| Crystal | System | Method | Remark | Thermochemical threshold energy at 0 K [eV] |
|---|---|---|---|---|
| the gas-phase dissociative electron attachment e⁻ + Rh(thd)(CO)2 → Rh(CO)2 + thd⁻ | thd: 2,2,6,6-tetramethyl-3,5-heptanedionato | B2GP-PLYP-D3(BJ)//ωB97X-D3(BJ) | not checked against measurements | 1.56 |
| gas-phase dissociative electron attachment e⁻ + Ru(allyl)Cl(CO) → RuCl(CO)⁻ + allyl | - | B2GP-PLYP-D3(BJ)//ωB97X-D3(BJ) | not checked against measurements | 0.98 |
| gas-phase ion-pair dissociation e⁻ + SnHF → SnH⁺ + F⁻ + e⁻ | - | PBE0-D3(BJ)//ωB97X-D3(BJ) | not checked against measurements | 8.94 |
| gas-phase ion-pair formation e⁻ + SnF4(thf) → SnF4⁻ + THF⁺ + e⁻ | thf: tetrahydrofuran | ωB97M-V//ωB97X-D3(BJ) | not checked against measurements | 7.82 |
| gas-phase ion-pair dissociation e⁻ + CrOF2 → CrOF⁺ + F⁻ + e⁻ | - | ωB97M-V//ωB97X-D3(BJ) | not checked against measurements | 10.93 |
| gas-phase dissociative electron attachment e⁻ + GeMe2(tBu) → GeMe(tBu) + CH3⁻ | - | r2SCAN-D4//ωB97X-D3(BJ) | not checked against measurements | 2.26 |
| the gas-phase dissociative electron attachment e⁻ + LaHEt2 → LaEt2⁻ (rearranged) + H | - | ωB97M-V//ωB97X-D3(BJ) | not checked against measurements | 2.52 |
| gas-phase electron-impact dissociative ionization e + SiFI2 → SiI2⁺ + F + 2e | - | B2GP-PLYP-D3(BJ)//ωB97X-D3(BJ) | not checked against measurements | 13.28 |
| gas-phase dissociative electron attachment e⁻ + RuMeCl2 → RuMeCl⁻ + Cl | - | B2GP-PLYP-D3(BJ)//ωB97X-D3(BJ) | not checked against measurements | 1.49 |
| gas-phase dissociative electron attachment e⁻ + AlEt → Al + C2H5⁻ | - | ωB97M-V//ωB97X-D3(BJ) | not checked against measurements | 3.06 |
| gas-phase dissociative electron attachment e⁻ + AlMeBr2 → AlMeBr⁻ + Br | - | CCSD(T)//ωB97X-D3(BJ) | not checked against measurements | 2.67 |
| gas-phase dissociative electron attachment e⁻ + TiCl4(SMe2) → TiCl3(SMe2)⁻ + Cl | - | B2GP-PLYP-D3(BJ)//ωB97X-D3(BJ) | not checked against measurements | 1.89 |
| dissociative electron attachment to gas-phase AlH3(C2H4) yielding AlH2(C2H4)⁻ + H | - | r2SCAN-D4//ωB97X-D3(BJ) | not checked against measurements | 1.28 |
| gas-phase dissociative ionization e⁻ + ZnH(SiMe3) → ZnH + SiMe3⁺ + 2 e⁻ | - | r2SCAN-D4//ωB97X-D3(BJ) | not checked against measurements | 8.98 |
| the gas-phase dissociative ionization e⁻ + Y(NH2)3 → Y(NH2)2⁺ + NH2 + 2 e⁻ | - | PBE0-D3(BJ)//ωB97X-D3(BJ) | not checked against measurements | 9.49 |
| dissociative electron capture by Ta(OH)2 in the gas phase giving Ta(OH) + OH⁻ | - | PBE0-D3(BJ)//ωB97X-D3(BJ) | not checked against measurements; a ground state's spin is unsure | 4.21 |
| the gas-phase dissociative ionization e⁻ + Ir(MeCp)(chd) → Ir(MeCp)⁺ + chd + 2 e⁻ | chd: 1,3-cyclohexadiene | PBE0-D3(BJ)//ωB97X-D3(BJ) | not checked against measurements | 11.17 |
| dissociative electron capture by HfCl(NH2)3 in the gas phase giving HfCl(NH2)2 + NH2⁻ | - | B2GP-PLYP-D3(BJ)//ωB97X-D3(BJ) | not checked against measurements | 3.99 |
| gas-phase EI fragmentation pathway CuCl(PF3) + e⁻ → Cu(PF3) + Cl⁺ + 2e⁻ | - | PBE0-D3(BJ)//ωB97X-D3(BJ) | not checked against measurements | 17.88 |
| the gas-phase dissociative electron attachment e⁻ + TaCl3(OtBu) → TaCl2(OtBu)⁻ + Cl | - | r2SCAN-D4//ωB97X-D3(BJ) | not checked against measurements | 3.76 |
| the gas-phase dissociative ionization e⁻ + BCl(OH)2 → B(OH)2⁺ + Cl + 2 e⁻ | - | ωB97M-V//ωB97X-D3(BJ) | not checked against measurements | 11.93 |
| gas-phase dissociative electron attachment e⁻ + SnF4(NMe3) → SnF3(NMe3)⁻ (as loosely held pieces) + F | - | PBE0-D3(BJ)//ωB97X-D3(BJ) | not checked against measurements | 1.50 |
| gas-phase dissociative electron attachment e⁻ + Ga(vinyl) → Ga⁻ + C2H3 | - | PBE0-D3(BJ)//ωB97X-D3(BJ) | not checked against measurements; an atom's spin-orbit lowering may be too small | 2.62 |
| dissociative electron attachment to gas-phase YI2 yielding YI⁻ + I | - | B2GP-PLYP-D3(BJ)//ωB97X-D3(BJ) | not checked against measurements; includes a large, rough spin-orbit shift; spin-contaminated | 3.00 |